Simulation summary

- Dy2Pt2O7 (space group Imma): r2SCAN meta-GGA ρ_calc 10.45 g/cc, energy above the lowest-energy combination of other phases 72 meV per atom
- La3O3(O2)2 (space group P21/m): r2SCAN meta-GGA (remark: the magnetic order is undecided) magnetic moment per atom 0.10 μB per atom
- chromium disilicide (space group #66), NM calculation: r2SCAN meta-GGA theoretical energy gap 0.32 eV; vs measured: CrSi2 (C40, P6222): band gap = 0.35 eV (single crystal)
- Sc9W4O26 (space group C2/m): r²SCAN+U ρ_calc 5.65 g/cc, energy above the lowest-energy combination of other phases 52 meV per atom
- KSrCa3Co8GaGe7 (space group #107): r²SCAN+rVV10 atomic volume 18.6 Å³/atom
- LaMoN3 (space group #161), neutral vacant nitrogen site (Va(N)), nitrogen chemical potential at its upper limit: r2SCAN meta-GGA defect formation enthalpy ΔH_f 1.09 eV
- GdSn22SbO48 (space group #8): r2SCAN meta-GGA bulk modulus B_0 203 GPa
- Ni2SnTe2 (space group #194): r2SCAN meta-GGA ΔH_f -0.27 eV atom⁻¹
- IrGe2 (space group Cmce), (210) surface: r2SCAN meta-GGA surface energy per unit area 1.22 J/m²
- Sr6La6RhPd24Zn8 (space group #221): r2SCAN meta-GGA atomic volume 20.3 Å³/atom
- Cd3Zn(SH)SeS2Cl (space group #11): HSE06+D3 magnetic moment per atom 0.00 μB per atom
- FeIn2GaO6 (space group #146): r²SCANh atomic volume 11.2 Å³/atom
- CsNaLiSb (space group R-3m): r²SCAN+rVV10 atomic volume 34.4 Å³/atom
- Rh2Ag3Zn3 (space group #51): r2SCAN meta-GGA magnetic moment per atom 0.00 μB per atom
- Sm2MgSiO6 (space group #14): r2SCAN meta-GGA clamped-ion permittivity ε_∞ computed with the r2SCAN functional 4.05
- Sc3SiS2 (space group #71), (001)-oriented surface: r2SCAN meta-GGA non-dissociative NH3 adsorption energy with the r2SCAN functional -0.95 eV
- MgCdSe2 (space group P-4m2): r²SCAN+rVV10 magnetic moment per atom 0.00 μB per atom
- Mg4Au5Hg2 (space group #139): r2SCAN meta-GGA ρ_calc 12.06 g/cc, energy above the lowest-energy combination of other phases 32 meV per atom, atomization energy per atom 2.69 eV atom⁻¹, DOS(E_F) 0.29 per eV per atom
- Y3NiSi3 (space group #44): r2SCAN meta-GGA (remark: the magnetic order is undecided) magnetic moment per atom 0.11 μB per atom
- Zr3Sn7O20 (space group P2/m): HSE06 hybrid DFT theoretical energy gap 3.16 eV
- MnCo2Ir5 (space group #38), (100)-oriented surface, slab: large: RPBE RPBE ΔE_ads(*N) -0.69 eV, RPBE ΔE_ads(*O) 0.37 eV, ΔE_N* − ΔE_O* (RPBE) -1.06 eV
- Li3Pd2H3 (space group #194): r2SCAN meta-GGA ρ_calc 4.50 g/cc, energy above the lowest-energy combination of other phases 100 meV per atom, atomization energy per atom 2.84 eV atom⁻¹, DOS(E_F) 0.16 per eV per atom
- Ti4Hg2InC3 (space group #160): r2SCAN meta-GGA ρ_calc 8.30 g/cc, energy above the lowest-energy combination of other phases 42 meV per atom, atomization energy per atom 5.17 eV atom⁻¹, DOS(E_F) 0.39 per eV per atom
- LaCu3Ti4O12 (space group Im-3): r²SCAN+U ρ_calc 5.67 g/cc, energy above the lowest-energy combination of other phases 28 meV per atom, DOS(E_F) 0.30 per eV per atom
- Fe5B2As (space group I4/mcm): r2SCAN meta-GGA shear elastic modulus 110 GPa, E-modulus 273 GPa
- ZrTaN3 (space group Cmcm): DFT (PBEsol) ρ_calc 9.50 g/cc, energy above the lowest-energy combination of other phases -34 meV per atom, DOS(E_F) 0.06 per eV per atom
- Ca3Zr2Bi3 (space group #193): r²SCAN+rVV10 ρ_calc 6.95 g/cc, energy above the lowest-energy combination of other phases 156 meV per atom, atomization energy per atom 3.95 eV atom⁻¹, DOS(E_F) 0.58 per eV per atom
- Cs2Cu4Te9 (space group #146): r²SCAN+rVV10 ρ_calc 5.46 g/cc, energy above the lowest-energy combination of other phases 86 meV per atom, atomization energy per atom 2.98 eV atom⁻¹
- TlAgMgCdSe4 (space group #7), (210)-oriented surface: r2SCAN meta-GGA surface energy per unit area 0.34 J/m²
- Cs2PdI4 (space group #123): r²SCAN+rVV10 shear elastic modulus 6 GPa, E-modulus 15 GPa
- hafnium digermanide (space group #59): r2SCAN meta-GGA ΔH_f -0.39 eV atom⁻¹
- BaCo2Al9 (space group P6/mmm), interstitial H: r2SCAN meta-GGA E_b of one added H atom -0.01 eV, relaxation volume of one H interstitial 2.2 Å^3, H-induced change in net cell magnetic moment (one atom added) 0.00 μB